Compound, Symmetry, Case, Functional, Result
HfZr2CoNi2Al3, Amm2, -, DFT (r2SCAN), density of states N(E) averaged over approximately EF ± 0.2 eV 0.623 states/eV per atom
Mg2Au2Ga, Immm, -, DFT-LDA, density of states N(E) averaged over approximately EF ± 0.2 eV 0.263 states/eV per atom
Co5In2Ni, R3m, "(10-10) biaxial strain, ε = -2%", DFT (r2SCAN), density of states N(E) averaged over approximately EF ± 0.2 eV 0.787 states/eV per atom; spin polarization ratio near the Fermi energy -60.96 %; maximum spin magnetic moment on a single atom 2.152 Bohr magnetons; energy relative to the unstrained structure 2.062 meV atom⁻¹; average of the two in-plane principal stresses (tension taken as positive) -1.083 GPa
PdNb2Te6, C2/m, "ε_[010] = -4.5%, uniaxial", r2SCAN+rVV10, density of states N(E) averaged over approximately EF ± 0.2 eV 0.209 states/eV per atom; energy relative to the unstrained structure 15.47 meV atom⁻¹; uniaxial tensile stress (negative in compression) -4.360 GPa
CoPtSi4, P4/mmm, -, DFT (r2SCAN), density of states N(E) averaged over approximately EF ± 0.2 eV 0.194 states/eV per atom
La4PTe2Se, P2/m, -, DFT (r2SCAN), density of states N(E) averaged over approximately EF ± 0.2 eV 0.454 states/eV per atom; G_VRH 34.92 GPa; isotropic Young's modulus in the Voigt–Reuss–Hill (VRH) scheme 88.63 GPa; VRH Poisson's ratio 0.269; polycrystalline P-wave velocity 4.243 km s⁻¹; aggregate shear-wave velocity VS 2.385 km s⁻¹
Co2HfSi2, I4/mmm, -, vdW-DF, density of states N(E) averaged over approximately EF ± 0.2 eV 0.516 states/eV per atom
TiAl2, Pmmn, "(001) biaxial strain, ε = +1.5%", DFT (PBEsol), density of states N(E) averaged over approximately EF ± 0.2 eV 0.704 states/eV per atom; energy relative to the unstrained structure 3.914 meV atom⁻¹; average of the two in-plane principal stresses (tension taken as positive) 2.755 GPa
Hf2Ga3, Cmcm, "ε_[010] = +0.75%, uniaxial", DFT (r2SCAN), density of states N(E) averaged over approximately EF ± 0.2 eV 0.317 states/eV per atom
RhPt5, Cmmm, -, hybrid DFT (HSE06), density of states N(E) averaged over approximately EF ± 0.2 eV 1.364 states/eV per atom; G_VRH 29.04 GPa; isotropic Young's modulus in the Voigt–Reuss–Hill (VRH) scheme 84.19 GPa; VRH Poisson's ratio 0.450; polycrystalline P-wave velocity 3.973 km s⁻¹; aggregate shear-wave velocity VS 1.203 km s⁻¹
V5Al, C2/m, in the Cr5Al lattice, SCAN, density of states N(E) averaged over approximately EF ± 0.2 eV 1.243 states/eV per atom
AgCuCoSn, Pmmm, +3% shear strain between [010] and [100], PBEsol+SOC, density of states N(E) averaged over approximately EF ± 0.2 eV 0.643 states/eV per atom; mean Fermi speed 3.617 10⁵ m/s; energy relative to the unstrained structure 3.736 meV atom⁻¹; shear stress σs 2.776 GPa